Calculated properties

Calculations on trigonal CaMnBeP2 (calcium manganese beryllium phosphide) (P3m1, trigonal) with DFT (r2SCAN) yield a magnetic moment of 0.00 μB/atom. Calculations on monoclinic Ca2RhGeO6 (P21/c, monoclinic) with DFT (r2SCAN) yield a magnetic moment of 0.00 μB/atom. With r2SCAN+rVV10, we obtain for hexagonal ordered NiSb0.5P0.5 (P-6m2, hexagonal) a magnetic moment of 0.00 μB/atom. With DFT (r2SCAN), we obtain for orthorhombic Y3B (yttrium boride) (Cmcm, orthorhombic) (remark: the magnetic order is undecided) a magnetic moment of 0.42 μB/atom. With DFT (r2SCAN), we obtain for monoclinic La2ScN3 (lanthanum scandium nitride) (P21/m, monoclinic) a magnetic moment of 0.00 μB/atom. Calculations on tetragonal SiTe3 (P41, tetragonal) with r2SCAN+rVV10 yield a magnetic moment of 0.00 μB/atom. Calculations on trigonal CsCuGaAt5 (P3, trigonal) with r2SCAN+rVV10 yield a magnetic moment of 0.00 μB/atom. With DFT (r2SCAN), we obtain for rhombohedral intermetallic MoIrAl3 (R-3m, rhombohedral) a magnetic moment of 0.00 μB/atom. Calculations on triclinic YZn2MoO6 (yttrium zinc molybdenum oxide) (P-1, triclinic) with DFT (r2SCAN) yield a magnetic moment of 0.00 μB/atom. Calculations on orthorhombic Cr3OsO6F2 (Immm, orthorhombic) with r2SCAN+rVV10 yield a magnetic moment of 0.50 μB/atom. With r2SCAN0, we obtain for orthorhombic BPO4 (C2221, orthorhombic) a magnetic moment of 0.00 μB/atom. With r2SCAN+rVV10, we obtain for triclinic La2WO5(O2) (P1, triclinic) a magnetic moment of 0.00 μB/atom. With DFT (r2SCAN), we obtain for triclinic ZnGeO2 (P1, triclinic) a magnetic moment of 0.00 μB/atom. With r2SCAN+rVV10, we obtain for Y2(CN2)3 (R-3c) a magnetic moment of 0.00 μB/atom. Calculations on hexagonal PaIr3B2 (protactinium iridium boride) (P6/mmm, hexagonal) with DFT (r2SCAN) yield a magnetic moment of 0.00 μB/atom. With DFT (r2SCAN), we obtain for rhombohedral ZnAl3O5 (zinc aluminum oxide) (R-3m, rhombohedral) a magnetic moment of 0.00 μB/atom. Calculations on triclinic SnPO3Cl3 (P-1, triclinic) with DFT (r2SCAN) yield a magnetic moment of 0.00 μB/atom. With r2SCAN+rVV10, we obtain for tetragonal Pd2PtHg5Te (palladium platinum mercury telluride) (P-4m2, tetragonal) a magnetic moment of 0.00 μB/atom. Calculations on monoclinic V2WO7 (vanadium tungsten oxide) (P21, monoclinic) with r2SCAN+U+rVV10 yield a magnetic moment of 0.20 μB/atom. Calculations on FeGa4 (I-43d) with DFT (r2SCAN) yield a magnetic moment of 0.39 μB/atom. Calculations on monoclinic GdNi3O6 (gadolinium nickel oxide) (P21/c, monoclinic) with r2SCAN+U yield a magnetic moment of 1.00 μB/atom. Calculations on monoclinic Nb2MoO7 (niobium molybdenum oxide) (C2/m, monoclinic) with r2SCAN+rVV10 (remark: the magnetic order is undecided) yield a magnetic moment of 0.06 μB/atom. Calculations on triclinic La4MgMo2O12 (lanthanum magnesium molybdenum oxide) (P-1, triclinic) with r2SCAN+U yield a magnetic moment of 0.00 μB/atom. Calculations on monoclinic MgGe2Se5 (P21, monoclinic) with r2SCAN+rVV10 yield a magnetic moment of 0.00 μB/atom.